1. ScCo3Zn9 (C2/m, No. 12): r²SCAN elastic shear modulus 48.6 GPa, Young's modulus 127 GPa, Poisson's ratio σ 0.31, density 7.50 g/cm³, bulk modulus −V(∂P/∂V) 112 GPa, universal anisotropy factor A_U 1.7
2. Ba2CaAg3Sb4 (P-4m2): r²SCAN+rVV10 elastic shear modulus 23.2 GPa, Young's modulus 60.6 GPa, Poisson's ratio σ 0.30, density 6.51 g/cm³, bulk modulus −V(∂P/∂V) 51.4 GPa, universal anisotropy factor A_U 0.10
3. Sc3PdSi3 (C2/m, No. 12): r²SCAN elastic shear modulus 71.7 GPa, Young's modulus 179 GPa, Poisson's ratio σ 0.25, density 4.41 g/cm³, bulk modulus −V(∂P/∂V) 117 GPa, universal anisotropy factor A_U 0.11
4. Y5HfRh6 (Immm, No. 71): r²SCAN elastic shear modulus 33.4 GPa, Young's modulus 92.0 GPa, Poisson's ratio σ 0.38, density 8.81 g/cm³, bulk modulus −V(∂P/∂V) 125 GPa, universal anisotropy factor A_U 0.22